DFT results

crystal & space group & case & functional & remark & result \\
\hline
Co6Ga4SnGe3 & C2 & - & PET-OMat-S (machine-learned potential) & - & formation energy -0.17 eV atom⁻¹ \\
SrZn₂F₆ & C2/m, #12 & (010) surface, 6.0 Å thin film & DFT-HSE06 & - & calculated direct band gap 6.814 eV \\
Te2Se & - & neutral Se-on-Te antisite (3-fold site) in a sheet, 48-atom cell & HISS & - & calculated max. energy gap near EF 1.242 eV; calculated energy of the lowest unoccupied state relative to the highest occupied state 1.242 eV \\
HfSnPtSe₆ & - & sheet & DFT-PBEsol & - & VBM depth below vacuum 5.69 eV \\
Sr₂Ag₄In₃Al & P4̄m2, #115 & neutral Al on the Ag site (site 3 of 3), pure-element reservoirs, 30-atom supercell & SevenNet-l3i5 (machine-learned potential) & - & formation enthalpy 0.06 eV \\
Zr₂Co₂Sn & P4/mbm, #127 & (100) surface, 3.5 Å thin film & DFT-HSE06 & - & calculated energy band gap 0.00 eV \\
Sc₆WSb₂ & P6̄2m, #189 & (101̄0) surface, 13.1 Å thin film & mBEEF & doubtful: it includes the strain energy of another functional's geometry & surface formation energy 0.98 J/m2 \\
Mo₂Cr₃C₂ & C2/m, #12 & - & OFR2 & - & atomic volume 10.4 Å³ per atom \\